Crystal & Case & Theory & Remark & Result \\
\hline
dried non-crystalline SiO$_{2}$ with strained, surface-exposed Si and free OH at an areal density of 1.4 nm⁻² & surface O atom (bonded to 2 Si, and to Mo of the adsorbate; 0.5 Å below the adsorbate-free surface's top heavy atom) beside intact adsorbed MoOCl4, at a coverage of 0.69/nm² & r²SCAN on r²SCAN+rVV10 geometries & one small patch, and a learned potential made the glass; the surface is metastable, as it has a lower form; at best metastable, as a reacted form is lower & Q$_{Bader}$ of O (ground state) -1.54 e; QTAIM charge of O in the presence of the core hole, including the hole's charge -0.93 e \\
clean monoclinic HfO$_{2}$($\bar{1}$11) surface & surface O atom (bonded to O and 3 Hf; 2.2 Å below the adsorbate-free surface's top heavy atom) beside reacted F2 (split into 2 × F (on Hf)), at a coverage of 0.76/nm² & r²SCAN on r²SCAN+rVV10 geometries & other products may be lower & Q$_{Bader}$ of O (ground state) -0.76 e \\
hydroxylated (0001) surface of α-Al$_{2}$O$_{3}$ with a bridging OH density of 15.3 nm⁻² & surface O atom (bonded to H and 2 Al, and to Hf of the adsorbate; donating 2 H bonds to O; level with the adsorbate-free surface's top heavy atom; one of 2 alike) beside the adsorbed product of the step O-H* + HfCl4 → O-HfCl3* + HCl, at a coverage of 0.73/nm² & r²SCAN on r²SCAN+rVV10 geometries & the product may have lower forms & Q$_{Bader}$ of O (ground state) -1.50 e; QTAIM charge of O in the presence of the core hole, including the hole's charge -0.94 e; spread of initial-state O 1s binding-energy shifts over like sites (maximum minus minimum) 0.34 eV \\